crystal, system, method, remark, infrared intensity per cell for polarization perpendicular to the surface [km/mol]
α-cristobalite SiO2(101) with 4.9 single silanols per nm², "band of the rock of CH3 bonded to C (mixed with the twist of CH2 bonded to C and Zn; 2 modes per cell) at the reacting site after the step Hf-O-H* + ZnEt2 → Hf-O-ZnEt* + C2H6 (earlier: HfCl4 binds at O-H and loses Cl as HCl, then H2O replaces the grafted group's Cl with OH, releasing HCl (three times)), 1.6 nm² cell", rev-vdW-DF2, not checked against measurements; the product may have lower forms, 9.0